Computed values

Within DFT (r2SCAN), Si diffusion along the (21-31) twin boundary in hcp Ru (remark: this method missed its lab check) is found to have an activation energy for migration of the Si–vacancy pair on Ru sites along [-12-1-3] of 1.38 eV, a migration barrier of the pair of substitutional Si and a vacancy on Ru sites (in the plane, perpendicular to [-12-1-3]) of 1.95 eV, a silicon interstitial or interstitialcy migration barrier in the [-12-1-3] direction of 1.70 eV and a migration barrier of the Si interstitial or interstitialcy (in the plane, perpendicular to [-12-1-3]) of 2.20 eV. Within hybrid DFT (HSE06), Li on Ga's site next to O on N's site in wurtzite GaN (P63mc) (net spin 1 μB at charge 0 and 0 μB at charge -1) is found to have an offset ΔQ of the potential energy curve minima for charge states 0 and -1 of 1.86 amu^½ Å and a peak atomic displacement for the 0/-1 charge-state pair of 0.26 angstrom. Within DD-PBE0 on r2SCAN+rVV10 cells, organosilicate glass (SiCOH) with one methyl group to three Si (remark: the glass is a bond-switching model) is found to have a calculated E_gap with localized tail states counted of 10.12 eV. Substitutional Co on the Si site in sinoite (Si2N2O) (charge -1, spin 2, about C1 symmetry, nucleus: Co with 1 O at 1.79 Å and 3 N at 1.88 Å, part of the defect and with the most spin) was studied in PBEsol on HSE06 geometries, where its site spin magnetisation (Voronoi-cell integration) equals 2.786 electrons. Within r2SCAN on HSE06 geometries, Zr on Si's site next to interstitial Cu in alpha-quartz SiO2 (P3221) (charge +2, spin 1/2, about C1 symmetry, nucleus: O with 2 Si at 1.68 Å and 1 Cu at 1.92 Å, 1.92 Å from the atom with the most spin) is found to have a ¹⁷O C_Q of 5.24 MHz and a site spin magnetisation (Voronoi-cell integration) of 0.055 electrons. Within HSE06 on r2SCAN geometries, an O atom (bonded to 2 In, 1 Ga and 1 Zn; 3.20 Å from the defect) at an O vacancy holding one H (charge -1; as H on metal; the missing O was bonded to 3 In and 1 Zn; nearest metals In at 1.8 Å, In at 2.2 Å, Zn at 2.2 Å, In at 2.3 Å and Zn at 3.7 Å) in amorphous 2:1:2 indium-gallium-zinc oxide (remark: such values missed their lab check; a learned potential made the glass; it may ionize in a larger cell; metals trap two of the electrons, and in HSE06 such forms are almost never as stable as charge +1) is found to have a ¹⁷O C_Q of 3.70 MHz. Within DD-PBE0 on HSE06 geometries, an interstitial H atom adjacent to substitutional Zn on the Sn site in rutile SnO2 (charge 0, spin 1/2, about C1 symmetry, nucleus: Zn with 4 O at 1.95 to 2.18 Å, part of the defect, 2.35 Å from the atom with the most spin) is found to have a ⁶⁷Zn electric quadrupole coupling e²qQ/h of 24.0 MHz and a site spin magnetisation (Voronoi-cell integration) of -0.003 electrons. interstitial Co in amorphous As2Se3 (charge +1, Fermi level at mid-gap, mean over cells' lowest sites) was studied in HSE06 on r2SCAN geometries (remark: not checked against measurements; a learned potential made the glass; the guest binds to a flaw of the glass in some cells; this method may prefer other sites), where its solution energy with a gas-phase Co atom as reference equals -3.45 eV. The reaction Si-Si + H2 → Si-H + H-Si of one molecule with one Si-Si bond in amorphous SiOₓ with x = 1.75 (modelled as Si40O70) (at one 2.33 Å bond picked for a low transition state and as typical, with the attacked Si bonded to 3 O and 1 Si, and the leaving Si to 2 O and 2 Si at angles of 103°, 113° and 114° to the bond, in the product) was studied in r2SCAN+rVV10 (remark: the glass is a bond-switching model), where its Si(attacked)–Si(leaving) distance equals 3.13 angstrom, its interatomic distance from the attacked Si center to the attacking H of the reacting molecule equals 1.47 angstrom, its attacking hydrogen–transferred hydrogen separation equals 2.14 angstrom and its interatomic distance between the departing Si and the migrating H equals 1.47 angstrom. the breaking of the Si-O bond in a cluster model of SiO2, SiF3-OSi(OH)3, on reaction with H3PO4 in the aqueous phase (4 further explicit waters, etchant at 1 mol/L, associative path) was studied in ωB97M-V/SMD//B3LYP-D4 (remark: this method missed its lab check; the vibrations don't confirm a saddle), where its ΔG(TS5, Si-O breaking) at 25 °C relative to separated reactants equals 40.8 kJ mol⁻¹. Within r2SCAN on r2SCAN+rVV10 geometries, a Cl atom (in ClMoO2; bonded to Mo) of the adsorbed product of the step MoO2Cl2 → MoO2Cl* + Cl* on (110) surface of tungsten with a 2×1 superstructure of oxygen in threefold hollows at half-monolayer coverage (coverage 0.88 per nm²) (remark: the product may have lower forms) is found to have an atoms-in-molecules (AIM) charge on Cl in the ground state of -0.50 e, a Bader charge on core-ionised Cl, counting the hole's positive charge of 0.04 e and a ΔN_Bader of the adsorbate (core-hole state minus ground state, overestimates charge transfer) of 0.78. Within DFT (r2SCAN), a Si vacancy with added 2 H near the interface of pseudomorphic Si0.75Ge0.25 on Si(001) (3.4 Å into the Si from interface 1) (remark: one site in one model; this method missed its lab check) is found to have an equilibrium Si-H bond length, charge state 0 of 1.478 angstrom, a harmonic Si-H stretch frequency at charge 0 of 2221 cm⁻¹, an anharmonic Si-H stretch wavenumber, charge state 0 of 2138 cm⁻¹, a harmonic Si–²H stretching frequency, charge state 0 of 1598 cm⁻¹ and an anharmonic ν(Si-D), q = 0 of 1555 cm⁻¹. A vacancy on the Si sublattice adjacent to substitutional F on the O site in zircon (ZrSiO4) (in its lowest form at each charge) was studied in hybrid DFT (HSE06) (remark: not checked against measurements), where its P_min (q = -3, E_F at VBM), lowest principal value of the elastic dipole tensor P_ij (P > 0 for expansion) equals 11.5 eV, its elastic dipole P_mid (intermediate eigenvalue, positive for outward expansion of the crystal), charge -3, E_F = VBM equals 13.7 eV and its largest principal value of the elastic dipole tensor in charge state -3 with the Fermi level at the VBM (positive for lattice expansion) equals 21.4 eV. Pd on Al's site in wurtzite AlN (P63mc) (net spin 3 μB at charge 0 and 2 μB at charge -1) was studied in DD-r2SCAN (remark: such values missed their lab check), where its spectral width of the emission at T = 0 K (e⁻ capture, initial q = 0) equals 0.52 eV and its 0 K emission peak width (FWHM) for capture of a VBM hole by the -1 charge state equals 0.49 eV. gaseous BMe(OMe)2 (name: dimethoxy(methyl)borane) was studied in binary-encounter-Bethe (BEB) theory on G0W0 levels//ωB97X-D3(BJ) (remark: this method missed its lab check), where its maximum total electron-impact ionization cross section equals 14.3 Å². An ordered monolayer of the thiol C7H8S (R-SH → RS* + H*, R = benzyl, H* on a surface anion) on bare wurtzite ZnO(10-10) (2.98 molecules per nm², 1 per cell) was studied in rev-vdW-DF2 (remark: this kind of calculation missed its lab check; such tilts were far too large), where its chain tilt angle from the surface normal equals 57 °. A Hf atom (bonded to 1 H at 1.99 Å and 7 O at 2.07 to 2.39 Å; bonded to the added H; 4.2 Å into the monoclinic HfO2 from the interface) at interstitial H (charge -1; 4.5 Å into the monoclinic HfO2 from the interface) in a stack of (001)-oriented monoclinic HfO2 on amorphous SiO2 was studied in r2SCAN ΔSCF on HSE06 geometries (remark: atoms' shifts narrowly missed their lab check; one small model of the interface; the frozen core made Hf's shifts 21% too large in test molecules), where its Hf 4f core-level shift relative to the same atom in the defect-free structure equals -0.51 eV. An ordered monolayer of the sulfonic acid C10H5F17O3S (R-SO3H → RSO3* + H*, R = 1H,1H,2H,2H-perfluorodecyl, H* on a surface anion) on bare monoclinic HfO2(001) (3.79 molecules per nm², 1 per cell) was studied in rev-vdW-DF2 (remark: this kind of calculation missed its lab check; such changes were mostly too negative; the surface may rebuild to a lower form), where its WF shift vs. uncoated substrate (flat-band vacuum-level step) equals 0.26 eV. The band of the rock of CH3 bonded to N (the 2nd highest in wavenumber of 4 such; one mode per cell) at the reacting site after the step SiMe2(NMe2)2 → SiMe2(NMe2)* + NMe2* on bare (0001) surface of α-Al2O3 (1.4 nm² cell) was studied in rev-vdW-DF2 (remark: such values missed their lab check in r2SCAN+rVV10; other bonds also changed, which the equation doesn't show; the product may have lower forms), where its harm. freq. equals 1205 cm⁻¹. Within harmonic transition-state theory on RPBE//rev-vdW-DF2, the reaction Ir(EtCp)(chd)* + H* → Ir(chd)* + EtCpH* on Ir(100) (EtCpH: 1-ethylcyclopentadiene, chd: 1,3-cyclohexadiene) (remark: only an estimate, as no saddle converged) is found to have a log10 of the reverse rate coefficient in s⁻¹ per surface site at 300 °C, for unit coverages of the reacting species of -14.1. Within LC-ωPBE-D3(BJ)/SMD//B3LYP-D4, the aqueous reaction H3PO4 + Si(SiH3)(OSiH3)3 → Si(SiH3)(OSiH3)2(OP(O)(OH)2) + SiH3(OH) (undissociated molecules at 1 mol/L in pure water, no explicit solvent) (remark: checked against only a few measurements) is found to have a free energy of reaction ΔG_r (T = 25 °C) of 12.0 kJ mol⁻¹. Within r2SCAN with a full core hole, an O atom (neighbours Zn at 1.99 Å (which has 4 O), In at 2.15 Å (6 O), In at 2.19 Å (5 O), Zn at 2.23 Å (5 O)) in amorphous In-Ga-Zn oxide (In:Ga:Zn = 2:1:3) (defect-free, quenched sample 5, 1 eV broadening, energy scale calibrated to ZnO's measured peak) (remark: such values missed their lab check; a learned potential made the glass) is found to have a leading-edge position of the O K-edge XAS at σ_abs = 0.25 Mb of 531.54 eV, an O K-edge XAS centroid (528–548 eV) of 538.10 eV, an energy position of peak 1 of 3 in the O K-edge X-ray absorption near-edge structure of 533.2 eV, an energy of the 2nd of 3 maxima in the oxygen K-edge X-ray absorption spectrum of 537.5 eV and an O K-edge photoabsorption peak location (no. 3 of 3) of 545.8 eV. Mn substituting for Ti at the coincidence interface of C54 TiSi2(001) with Ti-terminated TiN(111) (one solute atom per 1.38 nm², matched at 7:19 surface cells, rotated by 4.2°, TiN strained by -3.1% and -3.6%, with a the shortest axis and c the longest) was studied in DFT (r2SCAN) (remark: not checked against measurements; an idealized interface, with no sites tried inside the TiN; the host has moments that may be an artifact; the interface was relaxed in a higher electronic state; the conductor would break within itself first), where its free-surface segregation energy (substitutional, bulk TiSi2 reference, solute on the TiSi2 fracture face, negative = binding) equals -1.00 eV. Within harmonic transition-state theory on r2SCAN+rVV10//rev-vdW-DF2, Co(CO)3(NO)* → Co(CO)3* + NO* on I-precovered, Si-terminated CoSi2(111) (5.4 I/nm²) (1.12 nm² cell) (remark: the same calculation in rev-vdW-DF2 missed its lab check on clean surfaces' barriers; only an estimate, as no saddle converged; may be too fast, as any rise to the separated fragments isn't counted) is found to have a base-10 logarithm of the forward reaction rate constant in s⁻¹ at 200 °C of 0.2, a base-10 logarithm of the forward reaction rate constant in s⁻¹ at 300 °C of 2.2, a base-10 logarithm of the forward reaction rate constant in s⁻¹ at 400 °C of 3.5 and a log10(reaction probability per collision from the gas) at 300 °C, site blocking by the layer ignored of -11.2. interstitial K in amorphous HfAl2O5 (charge +1, mean over cells) was studied in DFT (r2SCAN) (remark: not checked against measurements; a learned potential made the glass; the glass settles at the lowest site, which raises the barrier; a lower path may be missing), where its activation barrier for moving 10 Å from the ground-state site equals 3.57 eV. The recoil ejection of Br from the surface of clean Al(110) + 2.2 Br/nm² (kick along the outward normal to the Br atom, which has 1 Br-Al bond to the surface and is outermost, 0.90 nm² cell at 0 K, one trajectory after a recoil of 3.346 eV, the departing fragment being the kicked atoms with any ligands that hung on them, less any that have broken away) was studied in r2SCAN molecular dynamics, where its departing fragment's kinetic energy normal to the surface at 290.59 fs equals 0.09 eV. Within DFT-PBEsol, diffusion of Zn within the plane of the Σ3 (112)/[1-10] symmetric tilt GB of FCC Rh (remark: the same calculation in r2SCAN missed its lab check) is found to have an energy of the segregated solute minus that at its most stable site in bulk Rh of -0.13 eV. Within rev-vdW-DF2 with HSE06 band edges, substitutional P on the Ti site in rhombohedral BaTiO3 (with the pure elements as reservoirs) (remark: not checked against measurements) is found to have a formation energy with the Fermi level at midgap of 3.27 eV and a thermodynamically stable charge state at E_F = E_VBM + E_g/2 of 1 e. Within r2SCAN+rVV10 + harmonic transition-state theory on rescaled rev-vdW-DF2 geometries and vibrations, inward hopping of F at the Si termination of ZrSi2(021) (axes c < a < b, the most weakly bound atom of an adsorbed layer of 9.8 F atoms/nm² (6 per cell), with the others left on the surface, from its most stable site up to 2.58 Å deep to that 2.58 to 5.16 Å deep) (remark: not checked against measurements; metastable, as a structure with a displaced host atom lies lower; the saddle leads to a state with another adatom moved) is found to have a log₁₀(k/s⁻¹) at 200 °C of 4.4, a log₁₀(k/s⁻¹) at 300 °C of 5.9 and a log₁₀(k/s⁻¹) at 400 °C of 7.0. Within hybrid DFT (HSE06), Sb on Si's site with added H near the interface of nitrided SiO2 on the polar faces of 4H-SiC (3.1 Å into the 4H-SiC from interface 1, the Si face, (0001), of 4H-SiC against nitrided SiO2) (remark: one site in one model; its depth differs with its charge; this method missed its lab check) is found to have a trap energy E_T − E_V for the +2/0 transition, with E_V of 4H-SiC of 1.10 eV. Within r2SCAN+rVV10, antipolar orthorhombic (Pbca) ZrO2 with Mg on 6.25% of the cation sites and compensating vacancies on 3.12% of the O sites (clamped to the polar phase's (111) plane at 0% biaxial strain, in its own lowest orientation, one quasi-random Zr30Mg2O62 cell) is found to have a unit-cell volume per cation site of 33.84 Å^3 and a (σ_xx + σ_yy)/2 with z along the plane normal, tensile positive of 2.7 GPa. A Ga atom (with a share of the trapped electrons; neighbours O at 1.91, 1.92 and 1.96 Å; nearest metal Ga at 2.48 Å; 1.51 Å from the defect) at an O vacancy (charge 0; the missing O was bonded to 3 Ga; nearest metals Ga at 1.5 Å, Ga at 1.5 Å, Ga at 3.4 Å, Ga at 3.7 Å and Ga at 3.7 Å) in a-In-Ga-O (cation ratio In:Ga = 1:5) was studied in DFT (r2SCAN) (remark: not checked against measurements; a learned potential made the glass; includes a lasting rearrangement of the glass; with the core hole its sign may differ), where its initial-state Ga 1s core-level shift (CLS) from the mean Ga binding energy in the defect-free film equals -0.09 eV and its change in the atom's initial-state Ga 1s binding energy on introducing the defect equals -0.46 eV.